DFT results

DFT-r2SCAN predicts that a (100) slab of titanium tantalum carbide (Ti2Ta2C3) (C2/m) (outermost layer a half layer of C, subsurface Ta) has an electron work function of 5.15 eV.